First-principles data

[LAK on r2SCAN geometries] amorphous InGaZnO4 (cooled at 270 K/ps), O atom (bonded to 3 Ga; to 2 Ga and 1 Zn without the defect; 2.01 Å from the defect) at an O vacancy (charge +2; the missing O was bonded to 1 Ga and 2 Zn; nearest metals Ga at 2.0 Å, Ga at 3.0 Å, Zn at 3.0 Å, Zn at 3.0 Å and Ga at 3.1 Å) (remark: such values missed their lab check; a learned potential made the glass; includes a lasting rearrangement of the glass): NQCC C_Q for ¹⁷O = 5.57 MHz